{"formula": "SrRh2Al2 (100)", "sg": "P4/nmm", "case": "d_slab = 4.3 Å", "xc": "r²SCAN", "surface energy [J m-2]": 1.20}
{"formula": "YAsO", "sg": "Imm2", "case": "(100) surface, 9.8 Å film", "xc": "GGA-PBEsol", "remark": "doubtful: the cell's symmetry or starting geometry may have kept it from a lower structure", "surface energy [J m-2]": 1.01}
{"formula": "ZrMoN (100)", "sg": "P4/nmm", "case": "d_slab = 8.0 Å", "xc": "HSE", "remark": "doubtful: it includes the strain energy of another functional's geometry", "surface energy [J m-2]": 3.15}
{"formula": "SrCo2Sb2 (101)", "sg": "I4/mmm", "case": "d_slab = 4.0 Å", "xc": "GGA-PBEsol", "surface energy [J m-2]": 0.89}
{"formula": "Sc3Hf2ZrN6 (010)", "sg": "C2/m", "case": "d_slab = 4.8 Å", "xc": "GGA-PBEsol", "surface energy [J m-2]": 3.32}
{"formula": "PdAg3 (100)", "sg": "Pmmn", "case": "d_slab = 9.3 Å", "xc": "r²SCAN", "surface energy [J m-2]": 1.05}
{"formula": "RaAs2O6 (10-11)", "sg": "P-31m", "case": "d_slab = 13.9 Å", "xc": "HISS", "remark": "doubtful: it includes the strain energy of another functional's geometry", "surface energy [J m-2]": 0.51}
{"formula": "Ga2MnWO8", "sg": "Cmmm", "case": "(100) surface, 9.5 Å film", "xc": "PBEsol+U", "remark": "doubtful: it includes the strain energy of another functional's geometry", "surface energy [J m-2]": 1.76}
{"formula": "rhombohedral Ni3Se2 (10-10)", "sg": "R32", "case": "d_slab = 5.1 Å", "xc": "r²SCAN", "surface energy [J m-2]": 0.93}
{"formula": "SnSi3C2Ge2", "sg": "P3m1", "case": "(11-20) surface, 3.6 Å film", "xc": "GGA-PBEsol", "surface energy [J m-2]": 0.75}
{"formula": "SrSnS3", "sg": "R-3", "case": "(11-20) surface, 13.6 Å film", "xc": "r²SCAN", "surface energy [J m-2]": 0.35}
{"formula": "Au3Sn4 (100)", "sg": "C2/m", "case": "d_slab = 7.5 Å", "xc": "HSEsol", "remark": "doubtful: it includes the strain energy of another functional's geometry", "surface energy [J m-2]": 0.88}